{"compound": "interstitial N at the coincidence interface of Si-terminated NiSi2(111) with N-terminated TiN(111)", "system": "1 solute per 0.88 nm², 7:12 surface unit cell match, twist angle 10.9°, TiN strain -2.8% and -2.8%", "method": "r2SCAN", "remark": "not checked against measurements; an idealized interface, with no sites tried inside the TiN; the fracture surfaces are metastable; the conductor would break within itself first", "ΔE_FS of an interstitial solute, bulk NiSi2 site to NiSi2 fracture surface (negative if bound) [eV]": -2.46}